crystal & system & functional & remark & result \\
\hline
the third transition state in the aqueous cleavage of the Si-O bond of Si(OSiH3)(OH)2-OSiH3 (a cluster model of SiO2) by water (helped by acetic acid) & 3 further explicit waters, etchant at 1 mol/L, associative path; at this point: H transfer & ωB97M-V/SMD//B3LYP-D4 & - & Si-O Wiberg bond order (bond to the leaving group) 0.44; intrinsic atomic orbital charge on the central Si 1.87 e; intrinsic atomic orbital charge on the leaving O -0.90 e \\
second intermediate in the aqueous cleavage of the Si-O bond of SiF3-OSiH3 (a cluster model of SiO2) by F⁻ & 3 further explicit waters, etchant at 1 mol/L, associative path; at this point: adduct & ωB97M-V/SMD//B3LYP-D4 & - & Si-O Wiberg bond order (bond to the leaving group) 0.55; intrinsic atomic orbital charge on the central Si 1.98 e; intrinsic atomic orbital charge on the leaving O -1.02 e \\
third transition state in the aqueous cleavage of the Si-O bond of Si(CH3)(OH)2-OH (a cluster model of a low-k organosilicate) by HF & 3 further explicit waters, etchant at 1 mol/L, associative path; at this point: Si-O breaks & ωB97M-V/SMD//B3LYP-D4 & - & Si-O Wiberg bond order (bond to the leaving group) 0.21; intrinsic atomic orbital charge on the central Si 1.86 e; intrinsic atomic orbital charge on the leaving O -0.77 e \\
intermediate in the aqueous cleavage of the Si-O bond of Si(OH)3-OSi(OH)3 (a cluster model of SiO2) by acid hydrolysis with H3O⁺ & 2 further explicit waters, etchant at 1 mol/L, associative path; at this point: adduct & ωB97M-V/SMD//B3LYP-D4 & - & Si-O Wiberg bond order (bond to the leaving group) 0.45; intrinsic atomic orbital charge on the central Si 1.90 e; intrinsic atomic orbital charge on the leaving O -0.86 e \\
intermediate in the aqueous cleavage of the Si-O bond of Si(OH)-O at a bridgehead of the cage Si(OSiH2O)3SiH (a cluster model of SiO2) by HF & 3 further explicit waters, etchant at 1 mol/L, associative path; at this point: adduct & ωB97M-V/SMD//B3LYP-D4 & - & Si-O Wiberg bond order (bond to the leaving group) 0.65; intrinsic atomic orbital charge on the central Si 1.91 e; intrinsic atomic orbital charge on the leaving O -1.01 e; Si-F Wiberg bond order (new bond) 0.50 \\
second transition state in the aqueous cleavage of the Si-O bond of Si(OH)3-OAl(OH)2(H2O) (a cluster model of a silicate of Al) by water & 3 further explicit waters, in pure water, associative path; at this point: 2 H transfers & ωB97M-V/SMD//B3LYP-D4 & - & Si-O Wiberg bond order (bond to the leaving group) 0.40; intrinsic atomic orbital charge on the central Si 1.88 e; intrinsic atomic orbital charge on the leaving O -0.86 e \\
the second transition state in the aqueous cleavage of the Si-O bond of Si(CH2NH2)(OH)2-OSiH3 (a cluster model of a low-k film or a silane's monolayer) by OH⁻ & 3 further explicit waters, etchant at 1 mol/L, associative path; at this point: Si-O breaks & ωB97M-V/SMD//B3LYP-D4 & - & Si-O Wiberg bond order (bond to the leaving group) 0.24; intrinsic atomic orbital charge on the central Si 1.78 e; intrinsic atomic orbital charge on the leaving O -1.05 e \\
the first transition state in the aqueous cleavage of the Si-O bond of Si(OH)2F-OSiH3 (a cluster model of SiO2) by water (helped by NH3) & 3 further explicit waters, etchant at 1 mol/L, associative path; at this point: Si-O forms and H transfer & ωB97M-V/SMD//B3LYP-D4 & - & Si-O Wiberg bond order (bond to the leaving group) 0.69; intrinsic atomic orbital charge on the central Si 1.94 e; intrinsic atomic orbital charge on the leaving O -1.02 e; Si-O Wiberg bond order (forming bond) 0.23 \\
second transition state in the aqueous cleavage of the Si-O bond of SiH2(OH)-OSiH3 (a cluster model of hydrogen silsesquioxane) by acid hydrolysis with H3O⁺ & 3 further explicit waters, etchant at 1 mol/L, associative path; at this point: Si-O breaks and H transfer & ωB97M-V/SMD//B3LYP-D4 & - & Si-O Wiberg bond order (bond to the leaving group) 0.31; intrinsic atomic orbital charge on the central Si 1.36 e; intrinsic atomic orbital charge on the leaving O -0.85 e \\
second transition state in the aqueous cleavage of the Si-O bond of Si(OH)3-OB(OH)2 (a cluster model of borosilicate glass) by F⁻ & 3 further explicit waters, etchant at 1 mol/L, associative path; at this point: Si-O breaks & ωB97M-V/SMD//B3LYP-D4 & - & Si-O Wiberg bond order (bond to the leaving group) 0.20; intrinsic atomic orbital charge on the central Si 1.94 e; intrinsic atomic orbital charge on the leaving O -0.87 e \\
first intermediate (IM1) of the aqueous Si(OSiH$_3$)F$_2$-OSiH$_3$ + HF reaction (Si–O cleavage, SiO$_2$ cluster model) & 4 further explicit waters, etchant at 1 mol/L, associative path; at this point: adduct & ωB97M-V/SMD//B3LYP-D4 & - & Si-O Wiberg bond order (bond to the leaving group) 0.66; intrinsic atomic orbital charge on the central Si 1.99 e; intrinsic atomic orbital charge on the leaving O -1.00 e \\
intermediate in the aqueous cleavage of the Si-O bond of SiH2(SiH3)-OH (a cluster model of silicon) by H3PO4 & 3 further explicit waters, etchant at 1 mol/L, associative path; at this point: adduct & ωB97M-V/SMD//B3LYP-D4 & a structure keeps a stray imaginary mode & Si-O Wiberg bond order (bond to the leaving group) 0.16; intrinsic atomic orbital charge on the central Si 0.81 e; intrinsic atomic orbital charge on the leaving O -0.76 e \\
seventh transition state in the aqueous cleavage of the Si-O bond of Si(NH2)2(OH)-OSiH3 (a cluster model of silicon oxynitride) by water (helped by H3PO4) & 3 further explicit waters, etchant at 1 mol/L, associative path; at this point: H transfer & ωB97M-V/SMD//B3LYP-D4 & - & Si-O Wiberg bond order (bond to the leaving group) 0.51; intrinsic atomic orbital charge on the central Si 1.79 e; intrinsic atomic orbital charge on the leaving O -0.99 e \\
the third intermediate in the aqueous cleavage of the Si-O bond of SiF3-OB(OH)3⁻ (a cluster model of borosilicate glass) by HF with H3O⁺ & 3 further explicit waters, etchant at 1 mol/L, its parts already together, associative path; at this point: adduct & ωB97M-V/SMD//B3LYP-D4 & - & Si-O Wiberg bond order (bond to the leaving group) 0.41; intrinsic atomic orbital charge on the central Si 2.00 e; intrinsic atomic orbital charge on the leaving O -0.71 e \\
fourth transition state in the aqueous cleavage of the Si-O bond of SiF3-OSi(OSiH3)3 (a cluster model of SiO2) by acid hydrolysis with H3O⁺ & 3 further explicit waters, etchant at 1 mol/L, associative path; at this point: Si-O breaks & ωB97M-V/SMD//B3LYP-D4 & - & Si-O Wiberg bond order (bond to the leaving group) 0.27; intrinsic atomic orbital charge on the central Si 2.05 e; intrinsic atomic orbital charge on the leaving O -0.85 e \\
second transition state in the aqueous cleavage of the Si-O bond of SiF3-OB(OH)2 (a cluster model of borosilicate glass) by water & 3 further explicit waters, in pure water, associative path; at this point: H transfer & ωB97M-V/SMD//B3LYP-D4 & - & Si-O Wiberg bond order (bond to the leaving group) 0.65; intrinsic atomic orbital charge on the central Si 2.04 e; intrinsic atomic orbital charge on the leaving O -0.88 e \\
aqueous Si(OSiH3)(OH)2-OH & before any attack on the bond shown by the dash & ωB97M-V/SMD//B3LYP-D4 & - & Si-O Wiberg bond order (bond to the leaving group) 0.75; intrinsic atomic orbital charge on the central Si 1.97 e; intrinsic atomic orbital charge on the leaving O -0.91 e; HOMO energy -11.136 eV; LUMO energy (may be a diffuse state) 0.590 eV \\
TS2 (Si–O hydrolysis by H2O, SiO$_2$ model cluster SiF$_3$-OSi(OH)F$_2$, aqueous phase) & 3 further explicit waters, in pure water, associative path; at this point: H transfer & ωB97M-V/SMD//B3LYP-D4 & - & Si-O Wiberg bond order (bond to the leaving group) 0.65; intrinsic atomic orbital charge on the central Si 2.04 e; intrinsic atomic orbital charge on the leaving O -1.03 e \\
the second intermediate in the aqueous cleavage of the Si-O bond of Si(NH2)2(OH)-OSiH3 (a cluster model of silicon oxynitride) by HF2⁻ & 3 further explicit waters, etchant at 1 mol/L, associative path; at this point: adduct & ωB97M-V/SMD//B3LYP-D4 & - & Si-O Wiberg bond order (bond to the leaving group) 0.56; intrinsic atomic orbital charge on the central Si 1.82 e; intrinsic atomic orbital charge on the leaving O -1.04 e; Si-F Wiberg bond order (new bond) 0.49 \\
second intermediate in the aqueous cleavage of the Si-O bond of Si(OH)3-OSiF3 (a cluster model of SiO2) by water (helped by H3PO4) & 3 further explicit waters, etchant at 1 mol/L, associative path; at this point: adduct & ωB97M-V/SMD//B3LYP-D4 & - & Si-O Wiberg bond order (bond to the leaving group) 0.50; intrinsic atomic orbital charge on the central Si 1.88 e; intrinsic atomic orbital charge on the leaving O -1.03 e \\
first transition state in the aqueous cleavage of the Si-O bond of Si(OH)3-OC2H5 (a cluster model of deposited SiO2) by HF2⁻ & 3 further explicit waters, etchant at 1 mol/L, associative path; at this point: Si-F forms and H transfer & ωB97M-V/SMD//B3LYP-D4 & - & Si-O Wiberg bond order (bond to the leaving group) 0.63; intrinsic atomic orbital charge on the central Si 1.90 e; intrinsic atomic orbital charge on the leaving O -0.75 e; Si-F Wiberg bond order (forming bond) 0.24 \\
third transition state in the aqueous cleavage of the Si-O bond of Si(NH2)3-OSiH3 (a cluster model of silicon oxynitride) by HF with H3O⁺ & 3 further explicit waters, etchant at 1 mol/L, its parts already together, associative path; at this point: Si-O forms & ωB97M-V/SMD//B3LYP-D4 & - & Si-O Wiberg bond order (bond to the leaving group) 0.68; intrinsic atomic orbital charge on the central Si 1.83 e; intrinsic atomic orbital charge on the leaving O -1.02 e; Si-O Wiberg bond order (forming bond) 0.14 \\
Si(OH)F$_2$-OSi(OH)$_3$(aq) & before any attack on the bond shown by the dash & ωB97M-V/SMD//B3LYP-D4 & - & Si-O Wiberg bond order (bond to the leaving group) 0.76; intrinsic atomic orbital charge on the central Si 2.10 e; intrinsic atomic orbital charge on the leaving O -1.03 e; HOMO energy -11.676 eV; LUMO energy (may be a diffuse state) 0.455 eV \\
third transition state in the aqueous cleavage of the Si-O bond of Si(OH)2F-OSi(OH)3 (a cluster model of SiO2) by water (helped by F⁻) & 3 further explicit waters, etchant at 1 mol/L, associative path; at this point: Si-O breaks and H transfer & ωB97M-V/SMD//B3LYP-D4 & - & Si-O Wiberg bond order (bond to the leaving group) 0.20; intrinsic atomic orbital charge on the central Si 1.96 e; intrinsic atomic orbital charge on the leaving O -0.90 e \\